| compound | system | functional | remark | result |
|---|---|---|---|---|
| amorphous In-Ga-Zn oxide (In:Ga:Zn = 1:3:6) | Zn atom (bonded to 4 O; 2.90 Å from the defect) at an O vacancy holding one H (charge +1; as H on metal; the missing O was bonded to 4 Zn; nearest metals Zn at 2.0 Å, Zn at 2.0 Å, Zn at 2.9 Å, Zn at 2.9 Å and Zn at 3.3 Å) | LAK on r2SCAN geometries | such values missed their lab check; a learned potential made the glass; the sign means little, as η is near 1 | ⁶⁷Zn NQCC (C_Q) 24.3 MHz |
| second intermediate in the aqueous cleavage of the Ge-O bond of Ge(OH)F2-OSiH3 (a cluster model of SiGe's oxide) by F⁻ | 3 further explicit waters, etchant at 1 mol/L, associative path; at this point: adduct | B3LYP-D4/C-PCM | - | internuclear distance of the scissile Ge–O bond to the leaving group 1.791 angstrom |